formula	space group	system	theory	remark	result
amorphous InGaZnO4 (cooled at 270 K/ps)	-	O atom (bonded to 2 In, 1 Ga and 1 Zn; 3.70 Å from the defect) at interstitial H (charge -1; as H on metal; nearest metals Ga at 1.6 Å, Zn at 2.3 Å, Zn at 2.5 Å, In at 3.1 Å and Ga at 3.1 Å)	HSE06 on r2SCAN geometries	such values missed their lab check; a learned potential made the glass; usually not the lowest form at this charge	¹⁷O quadrupolar coupling constant C_Q 1.73 MHz
HfCl4 adsorbed on hydroxylated monoclinic HfO2(-111), with 2.3 terminal OH, 2.3 bridging OH and 2.3 H2O per nm²	-	coverage 0.76 per nm², intact	r2SCAN+rVV10	a bond of the surface opens	net QTAIM charge of the adsorbate -0.15 e; vacuum level shift ΔE_vac due to adsorption 0.98 eV
RuAl	Pm-3m	free-standing 2.32 nm thick (110) film, 11 atomic layers	PBEsol on rescaled r2SCAN geometries	this method missed its lab check on elements' work functions	work function Φ 4.82 eV
interstitial F in amorphous In-Ga-Zn-O with an In:Ga:Zn atomic ratio of 3:1:1	-	at a site where it rests at charge -1 as a fluoride ion, with F bonded to Zn at 2.13 Å, In at 2.21 Å, Ga at 2.24 Å, Fermi level at the conduction band minimum, against ½F2	HSE06	a learned potential made the glass; not checked against measurements; one site in one model	E_form, charge state -1 -2.87 eV
H2(ads) on CoAl(110) with Al/Co termination	-	-	r2SCAN+rVV10//rev-vdW-DF2	the same calculation in rev-vdW-DF2 missed its lab check; some starts fell apart, so it may be short-lived; the slab's lower magnetic state isn't used	adsorption energy ΔE_ads (exothermic negative) -0.04 eV
non-crystalline In–Ga–Zn oxide with [In]:[Ga]:[Zn] = 2:1:2	-	In atom (neighbours O at 2.08, 2.13, 2.15, 2.18, 2.21 and 2.44 Å; nearest metal Zn at 3.09 Å; 4.77 Å from the defect) at an O vacancy (charge +1; the missing O was bonded to 3 In; nearest metals In at 2.1 Å, In at 2.2 Å, In at 2.6 Å, In at 3.3 Å and Zn at 3.5 Å)	r2SCAN	not checked against measurements; a learned potential made the glass; this method's Ga and In couplings were 30 to 70% too small in two measured radicals; the isotropic part lacks core polarization; this form is never the stable one in HSE06	Fermi contact term for ¹¹⁵In 54.5 MHz; ¹¹⁵In hyperfine interaction along the principal axis of weakest coupling 53.2 MHz; A_mid(¹¹⁵In) (hyperfine principal value of intermediate magnitude) 53.3 MHz; ¹¹⁵In hyperfine coupling tensor principal component (largest in magnitude) 56.9 MHz
antipolar Pbca phase of HfO2 with Y substituted on 6.25% of the cation sites and 1.56% of the O sites vacant for charge compensation	-	stress-free, one quasi-random Hf30Y2O63 cell	HSE06 on r2SCAN+rVV10 geometries	not checked against measurements	offset of the highest occupied level from that of the polar Pca2_1 phase, aligned at the anions -0.12 eV; E_CBM − E_CBM(polar Pca21 phase), aligned at the anions 0.42 eV
(001) silicon with HfO2 over an interlayer of SiO2	-	mean line of the regular O atoms inside the amorphous HfO2 in a stack	HSE06 ΔSCF	one small model of the interface; includes this model's interface dipole	O 1s CLS (ref. mean BE inside a-SiO2 on the upper channel surface) -1.33 eV
zinc oxide	-	diffusion of interstitial tin, path: the lowest for long-range travel within one plane, charge +2	r2SCAN	a rival form or path lies close; not checked against measurements	lowest principal value of the migration dipole tensor, P_saddle − ⟨P_ground⟩ with the ground state averaged over its orientations (positive when it dilates the lattice) -5.6 eV; intermediate principal value of the saddle-point elastic dipole tensor relative to the orientation-averaged ground state (positive = expansive) -3.7 eV; highest principal value of the activation elastic dipole tensor (saddle point minus orientation-averaged ground state, positive for expansion) 0.6 eV
ruthenium at the [1-10] tilt Σ11 (332) symmetric coincidence-site-lattice grain boundary in FCC Cu	-	substituting on the most compressed Cu site, one solute atom per 1.20 nm²	r2SCAN	this method missed its lab check	segregation energy relative to a substitutional site in bulk Cu (negative = favorable segregation) 0.03 eV
atom of chlorine replacing aluminum at the coincidence interface joining the (111) face of Al3Sc to the (0001) face of titanium	-	one solute atom per 0.87 nm², matched at 1:4 surface cells, rotated by 0°, Ti strained by -1.6% and -1.6%	r2SCAN	not checked against measurements; an idealized interface, with no sites tried inside the Ti; the conductor would break within itself first	free-surface segregation energy from a substitutional site in bulk Al3Sc (negative if bound) (solute on the Ti fracture surface) -4.06 eV
V_O with added F near the a-Al2O3/a-InGaZnO4 interface	-	2.4 Å into the amorphous InGaZnO4 from interface 1	r2SCAN	one site in one model; shallow levels aren't counted	equilibrium charge state over the entire bandgap of amorphous InGaZnO4 1 e